- PbZr3O4F6 (Fm-3m, no. 225), at 12 GPa: r2SCAN meta-GGA theoretical band gap 3.09 eV
- Hf2ZrNbO8 (Pmm2, no. 25): DFT-LDA formation energy -3.65 eV/atom
- TaMoSe3S, sheet: GGA-PBE density of states within about 0.2 eV of the Fermi level 0.470 states/eV per atom
- Mg3Zn3Al4N8 (C2, no. 5), +3% uniaxial strain along [010], other dimensions held: GGA-PBEsol (remark: doubtful) hole mass (harmonic mean over directions) 1.194 m_e
- Sn4Se5S3 (Cm), +4.5% uniaxial strain along [001]: PBE+D3(BJ) hole mass (harmonic mean over directions) 0.761 m_e, energy relative to the unstrained cell 3.468 meV/atom, uniaxial stress, positive in tension 0.928 GPa
- YLuSi2O7 (C2): GGA-PBEsol formation energy -3.29 eV/atom
- tetragonal tungstic oxide (P4/nmm, no. 129): GGA-PBE (remark: without LO-TO splitting) highest zone-center phonon frequency 1027 cm-1
- Ti2Co2GeSi (Pmn21, no. 31): SevenNet-0 (machine-learned potential) formation energy -0.78 eV/atom
- BaSrZr2O6 (R3m, no. 160): GGA-PBEsol theoretical band gap 3.24 eV
- InGaTe2 (R-3m): DFT-LDA density of states within about 0.2 eV of the Fermi level 0.403 states/eV per atom, mean Fermi velocity 9.638 10⁵ m/s
- Co2PdNi (P-6m2, no. 187): GGA-PBE net magnetic moment 1.15 μB/atom
- PtNi3Ge4 (Pm, no. 6), +1.5% biaxial strain in the (100) plane: GGA-PBE density of states within about 0.2 eV of the Fermi level 0.352 states/eV per atom
- AlGaP2 (P3m1), -1% biaxial strain in the (0001) plane: PBE+D4 hole mass (harmonic mean over directions) 0.315 m_e
- Pb4C3Ge (P-4m2, no. 115), -1.5% biaxial strain in the (001) plane: PET-OMAD-S (machine-learned potential) energy relative to the unstrained cell 2.581 meV/atom, mean in-plane stress, positive in tension -1.295 GPa
- rock-salt LaAs (Fm-3m): LDA+SOC (remark: doubtful) density of states within about 0.2 eV of the Fermi level 0.115 states/eV per atom
- silver copper selenide (P4/nmm, no. 129), +1% uniaxial strain along [110]: PET-OMAD-S (machine-learned potential) energy relative to the unstrained cell 0.143 meV/atom, uniaxial stress, positive in tension 0.260 GPa